{"compound": "Si monovacancy near the interface between SiO2 and Si(111)", "system": "1.5 Å on the Si side of interface 2, site bonded to 4 Si atoms", "method": "HSE06 hybrid DFT", "remark": "one site in one model; the defect moves or rebonds away from this site; this method missed its lab check", "isotropic 29Si hyperfine splitting constant of the atom bearing the most spin density, in the +1 charge state [MHz]": -243.6}